Simulation summary

## SnCa₂Se₄ (#62)
r²SCAN+rVV10 results
mean atoms-in-molecules (AIM) basin volume for Ca: 14.2 Å^3
mean atoms-in-molecules (AIM) basin volume for Sn: 21.3 Å^3
mean atoms-in-molecules (AIM) basin volume for Se: 40.0 Å^3

## ZnBa₂SbSe₅ (#36)
r²SCAN+rVV10 results
mean atoms-in-molecules (AIM) basin volume for Ba: 26.7 Å^3
mean atoms-in-molecules (AIM) basin volume for Zn: 15.0 Å^3
mean atoms-in-molecules (AIM) basin volume for Sb: 20.7 Å^3
mean atoms-in-molecules (AIM) basin volume for Se: 33.4 Å^3

## Na3Ti2VSe6 (C2/m)
r²SCAN results
mean atoms-in-molecules (AIM) basin volume for Na: 9.3 Å^3
mean atoms-in-molecules (AIM) basin volume for Ti: 10.3 Å^3
mean atoms-in-molecules (AIM) basin volume for V: 11.6 Å^3
mean atoms-in-molecules (AIM) basin volume for Se: 32.3 Å^3

## FeAsO (P21/c)
r²SCAN results
mean atoms-in-molecules (AIM) basin volume for Fe: 10.3 Å^3
mean atoms-in-molecules (AIM) basin volume for As: 17.9 Å^3
mean atoms-in-molecules (AIM) basin volume for O: 11.4 Å^3

## C₄H₅DyN₂O₇S (#14)
r²SCAN+rVV10 results
mean atoms-in-molecules (AIM) basin volume for Dy: 13.0 Å^3
mean atoms-in-molecules (AIM) basin volume for C: 7.8 Å^3
mean atoms-in-molecules (AIM) basin volume for O: 15.6 Å^3
mean atoms-in-molecules (AIM) basin volume for N: 13.7 Å^3
mean atoms-in-molecules (AIM) basin volume for H: 3.4 Å^3
mean atoms-in-molecules (AIM) basin volume for S: 3.5 Å^3

## ZnSrF₆ (#2)
r²SCAN results
mean atoms-in-molecules (AIM) basin volume for Sr: 16.4 Å^3
mean atoms-in-molecules (AIM) basin volume for Zn: 8.3 Å^3
mean atoms-in-molecules (AIM) basin volume for F: 13.3 Å^3

## Li₂SnSe₃·7H₂O (#2)
r²SCAN+rVV10 results
mean atoms-in-molecules (AIM) basin volume for Li: 3.1 Å^3
mean atoms-in-molecules (AIM) basin volume for Sn: 21.6 Å^3
mean atoms-in-molecules (AIM) basin volume for O: 20.0 Å^3
mean atoms-in-molecules (AIM) basin volume for H: 2.3 Å^3
mean atoms-in-molecules (AIM) basin volume for Se: 38.9 Å^3

## PdK₂Br₂Cl₄ (#139)
r²SCAN+rVV10 results
mean atoms-in-molecules (AIM) basin volume for K: 21.4 Å^3
mean atoms-in-molecules (AIM) basin volume for Pd: 12.9 Å^3
mean atoms-in-molecules (AIM) basin volume for Br: 33.0 Å^3
mean atoms-in-molecules (AIM) basin volume for Cl: 28.9 Å^3

## MnNa₃Sb₂Se₆ (#12)
r²SCAN results
mean atoms-in-molecules (AIM) basin volume for Na: 9.8 Å^3
mean atoms-in-molecules (AIM) basin volume for Mn: 12.7 Å^3
mean atoms-in-molecules (AIM) basin volume for Sb: 20.9 Å^3
mean atoms-in-molecules (AIM) basin volume for Se: 34.7 Å^3

## CoAl2 (Fddd)
r²SCAN results
mean atoms-in-molecules (AIM) basin volume for Co: 24.2 Å^3
mean atoms-in-molecules (AIM) basin volume for Al: 8.2 Å^3

## ZrCuTlTe₂Se (#63)
r²SCAN+rVV10 results
mean atoms-in-molecules (AIM) basin volume for Tl: 28.2 Å^3
mean atoms-in-molecules (AIM) basin volume for Cu: 14.4 Å^3
mean atoms-in-molecules (AIM) basin volume for Zr: 14.5 Å^3
mean atoms-in-molecules (AIM) basin volume for Te: 36.1 Å^3
mean atoms-in-molecules (AIM) basin volume for Se: 27.1 Å^3

## WBaN₃ (#1)
r²SCAN results
mean atoms-in-molecules (AIM) basin volume for Ba: 27.1 Å^3
mean atoms-in-molecules (AIM) basin volume for W: 13.2 Å^3
mean atoms-in-molecules (AIM) basin volume for N: 18.5 Å^3

## Nb₂CrSe₂S₄ (#6)
r²SCAN+rVV10 results
mean atoms-in-molecules (AIM) basin volume for Cr: 10.2 Å^3
mean atoms-in-molecules (AIM) basin volume for Nb: 12.6 Å^3
mean atoms-in-molecules (AIM) basin volume for Se: 25.3 Å^3
mean atoms-in-molecules (AIM) basin volume for S: 23.5 Å^3

## Zn₃Tl₂Cl₈ (#12)
r²SCAN+rVV10 results
mean atoms-in-molecules (AIM) basin volume for Tl: 31.9 Å^3
mean atoms-in-molecules (AIM) basin volume for Zn: 11.9 Å^3
mean atoms-in-molecules (AIM) basin volume for Cl: 30.8 Å^3

## Ga₄CuNiMg₂ (#38)
r²SCAN results
mean atoms-in-molecules (AIM) basin volume for Mg: 6.2 Å^3
mean atoms-in-molecules (AIM) basin volume for Ni: 17.6 Å^3
mean atoms-in-molecules (AIM) basin volume for Cu: 17.9 Å^3
mean atoms-in-molecules (AIM) basin volume for Ga: 19.1 Å^3

## C14H12AgN3O5 (P-1)
r²SCAN+rVV10 results
mean atoms-in-molecules (AIM) basin volume for Ag: 22.9 Å^3
mean atoms-in-molecules (AIM) basin volume for C: 9.0 Å^3
mean atoms-in-molecules (AIM) basin volume for O: 15.4 Å^3
mean atoms-in-molecules (AIM) basin volume for N: 10.0 Å^3
mean atoms-in-molecules (AIM) basin volume for H: 6.1 Å^3

## Al₅RhY (#123)
r²SCAN results
mean atoms-in-molecules (AIM) basin volume for Y: 15.4 Å^3
mean atoms-in-molecules (AIM) basin volume for Rh: 37.0 Å^3
mean atoms-in-molecules (AIM) basin volume for Al: 14.7 Å^3

## Li₂CoCO₇S (#11)
r²SCAN+U results
mean atoms-in-molecules (AIM) basin volume for Li: 3.6 Å^3
mean atoms-in-molecules (AIM) basin volume for Co: 9.5 Å^3
mean atoms-in-molecules (AIM) basin volume for C: 3.5 Å^3
mean atoms-in-molecules (AIM) basin volume for S: 3.4 Å^3
mean atoms-in-molecules (AIM) basin volume for O: 16.0 Å^3

## GaNi₁₄P (#123)
r²SCAN results
mean atoms-in-molecules (AIM) basin volume for Ni: 10.4 Å^3
mean atoms-in-molecules (AIM) basin volume for Ga: 10.7 Å^3
mean atoms-in-molecules (AIM) basin volume for P: 13.0 Å^3

## ZnMgNI (#62)
r²SCAN results
mean atoms-in-molecules (AIM) basin volume for Mg: 6.4 Å^3
mean atoms-in-molecules (AIM) basin volume for Zn: 14.8 Å^3
mean atoms-in-molecules (AIM) basin volume for N: 19.5 Å^3
mean atoms-in-molecules (AIM) basin volume for I: 42.5 Å^3

## Sn₄Ga₃PdBa₂ (#115)
r²SCAN results
mean atoms-in-molecules (AIM) basin volume for Ba: 27.9 Å^3
mean atoms-in-molecules (AIM) basin volume for Pd: 24.9 Å^3
mean atoms-in-molecules (AIM) basin volume for Ga: 22.5 Å^3
mean atoms-in-molecules (AIM) basin volume for Sn: 28.9 Å^3

## Au₄Pd₃Y (#139)
r²SCAN results
mean atoms-in-molecules (AIM) basin volume for Y: 13.1 Å^3
mean atoms-in-molecules (AIM) basin volume for Pd: 16.5 Å^3
mean atoms-in-molecules (AIM) basin volume for Au: 19.3 Å^3

## AlPd₆Sr₂P (#166)
r²SCAN results
mean atoms-in-molecules (AIM) basin volume for Sr: 19.9 Å^3
mean atoms-in-molecules (AIM) basin volume for Pd: 23.5 Å^3
mean atoms-in-molecules (AIM) basin volume for Al: 7.6 Å^3
mean atoms-in-molecules (AIM) basin volume for P: 15.2 Å^3

## Zn₁₃K (#226)
r²SCAN results
mean atoms-in-molecules (AIM) basin volume for K: 18.6 Å^3
mean atoms-in-molecules (AIM) basin volume for Zn: 15.8 Å^3

## CoBr2·4H2O (P21/c)
r²SCAN+U+rVV10 results
mean atoms-in-molecules (AIM) basin volume for Co: 9.9 Å^3
mean atoms-in-molecules (AIM) basin volume for O: 16.7 Å^3
mean atoms-in-molecules (AIM) basin volume for H: 2.2 Å^3
mean atoms-in-molecules (AIM) basin volume for Br: 37.2 Å^3

## SnLa₂Br₈ (#12)
r²SCAN+rVV10 results
mean atoms-in-molecules (AIM) basin volume for La: 21.4 Å^3
mean atoms-in-molecules (AIM) basin volume for Sn: 23.5 Å^3
mean atoms-in-molecules (AIM) basin volume for Br: 36.0 Å^3

## Co₂Sc₅Ge (#140)
r²SCAN results
mean atoms-in-molecules (AIM) basin volume for Sc: 13.1 Å^3
mean atoms-in-molecules (AIM) basin volume for Co: 25.2 Å^3
mean atoms-in-molecules (AIM) basin volume for Ge: 36.7 Å^3

## Sr8As3PBr4 (R-3m)
r²SCAN+rVV10 results
mean atoms-in-molecules (AIM) basin volume for Sr: 20.8 Å^3
mean atoms-in-molecules (AIM) basin volume for As: 45.3 Å^3
mean atoms-in-molecules (AIM) basin volume for P: 43.1 Å^3
mean atoms-in-molecules (AIM) basin volume for Br: 42.7 Å^3

## Au₃Er₃Sb₄ (#220)
r²SCAN results
mean atoms-in-molecules (AIM) basin volume for Er: 16.5 Å^3
mean atoms-in-molecules (AIM) basin volume for Au: 24.8 Å^3
mean atoms-in-molecules (AIM) basin volume for Sb: 28.4 Å^3

## Ga₇Zn₂Mg₂ (#12)
r²SCAN results
mean atoms-in-molecules (AIM) basin volume for Mg: 6.8 Å^3
mean atoms-in-molecules (AIM) basin volume for Zn: 21.5 Å^3
mean atoms-in-molecules (AIM) basin volume for Ga: 20.4 Å^3

## NbScS₄ (#12)
r²SCAN+rVV10 results
mean atoms-in-molecules (AIM) basin volume for Sc: 9.8 Å^3
mean atoms-in-molecules (AIM) basin volume for Nb: 11.8 Å^3
mean atoms-in-molecules (AIM) basin volume for S: 26.2 Å^3

## Y2ZrPd5Al2 (P4/mbm)
r²SCAN results
mean atoms-in-molecules (AIM) basin volume for Y: 15.4 Å^3
mean atoms-in-molecules (AIM) basin volume for Zr: 14.2 Å^3
mean atoms-in-molecules (AIM) basin volume for Pd: 24.3 Å^3
mean atoms-in-molecules (AIM) basin volume for Al: 8.5 Å^3